{"compound": "2H-S2W", "system": "niobium-for-tungsten substitution next to the tungsten vacancy (Nb_W–V_W), 2H polytype, at the measured lattice, charge -1, atom: W with 6 S at 2.39 to 2.40 Å, 3.2 Å from the defect", "method": "PBEsol ΔSCF on r2SCAN geometries", "remark": "such values missed their lab check, which had only other elements", "W 4f core-level shift relative to the perfect crystal [eV]": -0.44}
{"compound": "bixbyite In2O3", "system": "carbon-for-oxygen substitution next to a tungsten-for-indium substitution (C_O–W_In), charge +3, on the In site with 6 O at 2.13 to 2.23 Å, atom: W with 1 C at 1.90 Å and 5 O at 1.95 to 2.04 Å, part of the defect", "method": "HSE06 ΔSCF on r2SCAN geometries", "remark": "such values missed their lab check, which had only other elements", "W 4f core-level binding energy shift relative to substitutional W on the In site in charge state +3 [eV]": -1.52}